1. Hf<sub>3</sub>TiS<sub>4</sub>Se<sub>4</sub>, point defect Y<sub>Hf</sub> (site 2 of 3) in a sheet, 1 in every 9 substituted: DFT (LDA) (remark: doubtful) work function φ 6.29 eV
2. Sc<sub>3</sub>Ir<sub>2</sub>Ga<sub>4</sub>(110) slab in C2/m, #12, d<sub>slab</sub> = 7.8 Å: SOGGA work function φ 4.21 eV
3. Zr2TiVS8 in P-3m1, neutral H interstitial, 36-atom cell: rVV10 (remark: doubtful: the moment doesn't fit the electron count, so bands are partly filled on this k-mesh) total magnetization of the cell 3.058 μ_B, highest spin magnetic moment among all atomic sites 1.218 μ_B
4. HfCo<sub>4</sub>Ag in F-43m, #216, point defect Cu<sub>Ag</sub>, 1 in every 4 substituted: r2SCAN+rVV10 substitution energy -0.15 eV
5. Sn<sub>5</sub>Ge<sub>7</sub>Si<sub>4</sub> in P3m1, #156, point defect In<sub>Sn</sub> (next to 4 Ge), 1 in every 15 substituted: r2SCAN+rVV10 (remark: doubtful) total magnetization of the cell 0.001 μ_B, highest spin magnetic moment among all atomic sites 0.000 μ_B
6. Al<sub>4</sub>P<sub>3</sub>As in P-4m2, #115, point defect Si<sub>Al</sub> (next to 4 P), 1 in every 16 substituted: DFT-HSE06 (remark: doubtful: it includes the strain energy of another functional's geometry) substitution energy 2.14 eV
7. Ca<sub>2</sub>YCu<sub>2</sub> in P4/mbm, #127, point defect Mn<sub>Cu</sub>, 1 in every 12 substituted: PET-OMat-S (machine-learned potential) substitution energy 1.29 eV
8. VW2CN2 in P-6m2, neutral N-on-C antisite, 24-atom cell: PBEsol+DMFT maximum PM-phase persistent d-shell moment 0.189 μ_B, maximum equal-time d-shell moment 1.722 μ_B
9. Zr<sub>4</sub>In<sub>2</sub>N(110) slab in I4<sub>1</sub>/amd, #141, d<sub>slab</sub> = 7.8 Å: HISS (remark: doubtful: it includes the strain energy of another functional's geometry) surface energy σ 1.98 J/m²
10. tetragonal MoGe<sub>2</sub>, point defect Mn<sub>Ge</sub>, 1 in every 18 substituted: PET-OMat-S (machine-learned potential) substitution energy 1.00 eV
11. Mo<sub>2</sub>Se<sub>3</sub>Te in P3m1, #156, point defect V<sub>Se</sub><sup>0</sup> (site 1 of 3), 24-atom simulation cell: r2SCAN+rVV10 mean outward NN displacement Δr around the defect -0.033 Å, maximum change in position of a host atom 0.039 Å
12. Y2RuNiGa4 in Amm2, neutral H interstitial, 32-atom cell, from the pure elements: PET-OMat-S (machine-learned potential) E<sub>form</sub> -0.19 eV